Rh2ZnIn [P4/mmm] (-2% (110) biaxial strain) was studied in SCAN, where its density of states within about 0.2 eV of the Fermi level equals 0.295 states/eV per atom and its mean Fermi velocity equals 6.749 10⁵ m/s.